Simulation summary

Compound  Space group  Method  Result
AgCa4Ga3  Pmm2  DFT-r2SCAN  mean atomic volume 26.2 A^3/atom
GaIn3Pt  C2/m  DFT-r2SCAN  interband imaginary permittivity ε″ at 3 eV 10; interband imaginary permittivity ε″ at 5 eV 4.4